Calculated properties

product complex of the gas-phase ligand exchange Ni(acac)2 + AlH3 → NiH(acac) + AlH2(acac), triplet; acac: acetylacetonate / ωB97X-D3(BJ) / additional inter-reactant Ni–Al bond distance 2.69 Å / Mayer bond order (MBO) of the additional Ni–Al bond linking the reactants 0.25 / additional inter-reactant Ni–H bond distance 1.69 Å / Mayer bond order (MBO) of the additional Ni–H bond linking the reactants 0.42 / additional inter-reactant O–Al bond distance 1.98 Å / Mayer bond order (MBO) of the additional O–Al bond linking the reactants 0.39